DFT results

NiCu4Al5 (Cm), (010) surface, 4.1 Å film by DFT-PBEsol (remark: doubtful: it includes the strain energy of another functional's geometry) → surface energy per unit area 1.58 J m-2
ordered Sn0.2Ge0.4Si0.4 (Cm), aluminum replacing silicon (site 3 of 4), 1 in every 12 substituted by PW91 (remark: doubtful: it includes the strain energy of another functional's geometry) → substitution energy E_sub -0.15 eV
FeCo8Se8 (Fm-3m) by DFT-PBE → V/N 16.1 Å³ per atom
HfTa4C5 (C2/m) by AM05 (remark: doubtful: it includes the strain energy of another functional's geometry) → formation enthalpy -0.79 eV per atom
(010) BaSeS surface (Cc), 7.4 Å thick film by DFT-PBE → calculated direct band gap 1.133 eV
(101) Co2B surface (I4/mcm), 8.0 Å thick film by DFT-PBEsol → surface energy per unit area 3.13 J m-2
Mo3Ir (Pm-3n) by DFT-PBEsol → DOS within ~0.4 eV of EF 1.091 states/eV per atom
Sn2SeS (P4/mmm) by SevenNet-0 (machine-learned potential) → ω_max(Γ) of the simulation cell 69.94 cm^-1
(100) Mg5ZnO6 surface (C2/m), 12.8 Å thick film by rigid-ion Morse (force field) → surface energy per unit area 1.10 J m-2
CuPt3Al12 (Im-3m) by DFT (LDA) → DOS within ~0.4 eV of EF 0.391 states/eV per atom
ordered In0.125Ga0.625Sc0.25N (P-42m), neutral nitrogen self-interstitial, 32 atoms per supercell by DFT-PBEsol → total magnetic moment per cell 1 μ_B, highest spin moment of any atom 0.189 μ_B
ordered W0.5Mo0.5O3 (Amm2), isolated sheet, number of layers: 1 by DFT-PBE (remark: doubtful) → electron affinity (EA) 8.04 eV